DFT results

DFT (LDA) run on magnesium metasilicate in C2/m, N_O (site 2 of 3), substituted fraction x = 1/18 finished: net spin moment of the cell = 1 μB, largest spin moment on one atom = 0.504 μB
DFT-PBE run on ordered Hf0.4Zr0.6S2, P_S (site 2 of 5) in a sheet, substituted fraction x = 1/20 (remark: doubtful) finished: net spin moment of the cell = 0.324 μB, largest spin moment on one atom = 0.055 μB
MS2 run on PbSb2Te4, In_Pb in a sheet, substituted fraction x = 1/4 (remark: doubtful: the moment doesn't fit the electron count, so bands are partly filled on this k-mesh) finished: net spin moment of the cell = 0.736 μB, largest spin moment on one atom = 0.138 μB
DFT-PBE run on zinc aluminum selenide in I-4, neutral V_Al (site 1 of 2), 35-atom simulation cell finished: net spin moment of the cell = 3 μB, largest spin moment on one atom = 0.343 μB
DFT (LDA) run on HfSnSSe3 in P3m1, neutral S vacancy, 24-atom cell (remark: doubtful: the moment doesn't fit the electron count, so bands are partly filled on this k-mesh) finished: net spin moment of the cell = 1.444 μB, largest spin moment on one atom = 0.321 μB
DFT (LDA) run on Ba2TiSnO6 in Fm-3m, neutral Sn vacancy, 40-atom cell (remark: doubtful: the moment doesn't fit the electron count, so bands are partly filled on this k-mesh) finished: net spin moment of the cell = 3.333 μB, largest spin moment on one atom = 0.348 μB
DFT-PBE run on ordered HfGe0.5Si0.5O4 in C2, Ta_Hf (site 2 of 2), substituted fraction x = 1/4 (remark: doubtful: it relaxed to a cell whose proportions differ from the given one's by over 8%) finished: net spin moment of the cell = 0.999 μB, largest spin moment on one atom = 0.712 μB
DFT-PBEsol run on ordered Mg0.5Cd0.5F2 in Cmmm, O_F (4-fold site), 12.5% O-doped, +1.5% (010) epitaxial strain ({110} in tetragonal indexing) finished: net spin moment of the cell = 1 μB, largest spin moment on one atom = 0.818 μB
DFT-r2SCAN run on AlBN2 in P-4m2, Pb_Al, substituted fraction x = 1/8 finished: net spin moment of the cell = 1 μB, largest spin moment on one atom = 0.156 μB
DFT-PBEsol run on In2GaN3 in Imm2, neutral Ga vacancy, 30-atom cell finished: net spin moment of the cell = 3 μB, largest spin moment on one atom = 0.434 μB
r2SCAN+rVV10 run on ordered Cd0.25Zn0.75O in P3m1, N_O (site 3 of 8), substituted fraction x = 1/24 finished: net spin moment of the cell = 0.964 μB, largest spin moment on one atom = 0.355 μB
DFT-PBE run on M'-YTaO4 in P2/c, N substituting for O (4-fold site), 12.5% N finished: net spin moment of the cell = 1 μB, largest spin moment on one atom = 0.491 μB
PBE+D3(BJ) run on ordered Sn0.25Si0.75C in P3m1, neutral V_Sn, biaxial ε_∥ = -1.5%, (0001) plane in the ordered lattice's basis, cell size 32 atoms (remark: doubtful: the moment doesn't fit the electron count, so bands are partly filled on this k-mesh) finished: net spin moment of the cell = 0.994 μB, largest spin moment on one atom = 0.325 μB
DFT (LDA) run on MnBi2S2Te2 in R3m, Sn substituting for Bi (next to 6 S), 25% Sn finished: net spin moment of the cell = 9.042 μB, largest spin moment on one atom = 4.542 μB
DFT (LDA) run on ordered TiNCl0.5Br0.5 in R3m, neutral V_Ti (site 2 of 2), 24-atom simulation cell finished: net spin moment of the cell = 0.000 μB, largest spin moment on one atom = 0.000 μB
rev-vdW-DF2 run on MoSeTe in P-6m2, Sb_Mo (next to 6 Se), substituted fraction x = 1/8 (remark: doubtful) finished: net spin moment of the cell = 0.143 μB, largest spin moment on one atom = 0.036 μB